{"compound": "indium aluminum selenide (InAlSe3)", "space_group": "C2/m", "method": "r²SCAN+rVV10 shifted to the HSE06 gap", "RI at 589 nm (along a)": 2.93, "RI at 589 nm (along b)": 3.10, "refractive index at 589 nm normal to the ab plane": 3.53}
{"compound": "bismuth magnesium indium bromide (BiMgInBr6)", "space_group": "P-31c", "method": "r²SCAN shifted to the HSE06 gap + spin-orbit coupling", "ordinary refractive index at 589 nm": 2.59, "refractive index n in the crystallographic c direction at λ = 589 nm": 2.55}
{"compound": "monoclinic Dy2O3", "method": "r²SCAN shifted to the HSE06 gap", "index of refraction at 11° to the a-axis for a wavelength of 589 nm": 1.96, "refractive index at 589 nm at 21° to the c axis": 2.00, "RI at 589 nm (along b)": 2.01, "experiment": "refractive index 2.035 (B-type, at 589 nm, only one index listed)"}
{"compound": "BiAlO3", "space_group": "R3m", "method": "r²SCAN shifted to the HSE06 gap + spin-orbit coupling", "ordinary refractive index at 589 nm": 2.39, "refractive index n in the crystallographic c direction at λ = 589 nm": 2.29}
{"compound": "C7H7ClN4", "space_group": "P21/c", "method": "r²SCAN+rVV10 shifted to the HSE06 gap", "refractive index at 589 nm at 5° to the c axis": 1.59, "RI at 589 nm (along b)": 1.74, "refractive index nearly perpendicular to (100) at a wavelength of 589 nm": 1.83}
{"compound": "KO8OsP2", "space_group": "R-3", "method": "r²SCAN shifted to the HSE06 gap", "ordinary refractive index at 589 nm": 2.04, "refractive index n in the crystallographic c direction at λ = 589 nm": 1.97}
{"compound": "CsCuMgS2", "space_group": "Cmme", "method": "r²SCAN+rVV10 shifted to the HSE06 gap", "RI at 589 nm (along a)": 2.12, "RI at 589 nm (along b)": 2.09, "refractive index n in the crystallographic c direction at λ = 589 nm": 2.15}
{"compound": "cesium lead chloride (Cs3Pb2Cl7)", "space_group": "I4/mmm", "method": "r²SCAN shifted to the HSE06 gap + spin-orbit coupling", "ordinary refractive index at 589 nm": 2.14, "refractive index n in the crystallographic c direction at λ = 589 nm": 1.97}
{"compound": "C4H9Cl3Sn", "space_group": "P21/m", "method": "r²SCAN+rVV10 shifted to the HSE06 gap", "n(589 nm) for E ⊥ bc": 1.74, "RI at 589 nm (along b)": 1.74, "refractive index n in the crystallographic c direction at λ = 589 nm": 1.88}
{"compound": "sodium magnesium tantalum oxide (Na3Mg2TaO6)", "space_group": "C2/m", "method": "r²SCAN shifted to the HSE06 gap", "refractive index at 589 nm normal to the ab plane": 1.78, "RI at 589 nm (along b)": 1.83, "RI at 589 nm (along a)": 1.83}
{"compound": "iron ruthenium phosphide (FeRuP4)", "space_group": "P2/m", "method": "r²SCAN shifted to the HSE06 gap", "RI at 589 nm (along b)": 3.99, "refractive index at 589 nm at 7° to the c axis": 4.43, "refractive index nearly perpendicular to (100) at a wavelength of 589 nm": 4.59}
{"compound": "BNa3O3", "space_group": "P21/c", "method": "r²SCAN shifted to the HSE06 gap", "RI at 589 nm (along b)": 1.51, "index of refraction at 61° to the a-axis for a wavelength of 589 nm": 1.54, "refractive index at 589 nm at 27° to the c axis": 1.54}
{"compound": "O7P2Si", "space_group": "P63/m", "method": "r²SCAN shifted to the HSE06 gap", "ordinary refractive index at 589 nm": 1.59, "refractive index n in the crystallographic c direction at λ = 589 nm": 1.57}
{"compound": "indium telluride (InTe)", "space_group": "P-6m2", "method": "r²SCAN+rVV10 shifted to the HSE06 gap", "ordinary refractive index at 589 nm": 3.45, "refractive index n in the crystallographic c direction at λ = 589 nm": 3.53}
{"compound": "C30H34P2S2", "space_group": "P1", "method": "r²SCAN+rVV10 shifted to the HSE06 gap", "index of refraction at 30° to the a-axis for a wavelength of 589 nm": 1.77, "refractive index at 589 nm in a direction 32° from the b axis": 1.90, "refractive index at 589 nm at 28° to the c axis": 2.15}
{"compound": "potassium silver neptunium chloride (KAg2NpCl8)", "space_group": "P-1", "method": "r²SCAN+rVV10 shifted to the HSE06 gap", "refractive index at 589 nm nearly normal to the ac plane": 1.51, "refractive index nearly perpendicular to (100) at a wavelength of 589 nm": 1.99, "refractive index at 589 nm at 9° to the c axis": 2.31}
{"compound": "Br4Cl2Fr2Po", "space_group": "I4/mmm", "method": "r²SCAN shifted to the HSE06 gap + spin-orbit coupling", "ordinary refractive index at 589 nm": 2.42, "refractive index n in the crystallographic c direction at λ = 589 nm": 2.14}
{"compound": "silver bismuth oxide (AgBiO2)", "space_group": "P63/mmc", "method": "r²SCAN shifted to the HSE06 gap", "ordinary refractive index at 589 nm": 2.63, "refractive index n in the crystallographic c direction at λ = 589 nm": 2.37}
{"compound": "francium lead chloride (FrPbCl3)", "space_group": "P4/mbm", "method": "r²SCAN shifted to the HSE06 gap + spin-orbit coupling", "ordinary refractive index at 589 nm": 2.13, "refractive index n in the crystallographic c direction at λ = 589 nm": 2.20}
{"compound": "sodium chromium molybdenum oxide (Na3Cr3MoO8)", "space_group": "C2/m", "method": "r²SCAN+U shifted to the HSE06 gap", "refractive index at 589 nm for light polarized nearly perpendicular to the ab plane": 1.98, "index of refraction at 4° to the a-axis for a wavelength of 589 nm": 2.28, "RI at 589 nm (along b)": 2.29}
{"compound": "Sr2PoBr2", "space_group": "P-3m1", "method": "r²SCAN shifted to the HSE06 gap + spin-orbit coupling", "ordinary refractive index at 589 nm": 2.32, "refractive index n in the crystallographic c direction at λ = 589 nm": 2.22}
{"compound": "H3SiTe", "space_group": "P-1", "method": "r²SCAN+rVV10 shifted to the HSE06 gap", "RI at 589 nm (along b)": 0.08, "index of refraction at 28° to the a-axis for a wavelength of 589 nm": 2.01, "refractive index at 589 nm at 32° to the c axis": 2.22}
{"compound": "BSe3Tl3", "space_group": "P21/m", "method": "r²SCAN+rVV10 shifted to the HSE06 gap", "refractive index at 589 nm at 29° to the c axis": 3.28, "RI at 589 nm (along b)": 3.84, "index of refraction at 36° to the a-axis for a wavelength of 589 nm": 3.94}
{"compound": "C10H8BrN", "space_group": "P21/c", "method": "r²SCAN+rVV10 shifted to the HSE06 gap", "RI at 589 nm (along b)": 1.81, "refractive index nearly perpendicular to (100) at a wavelength of 589 nm": 2.08, "refractive index at 589 nm at 8° to the c axis": 2.27}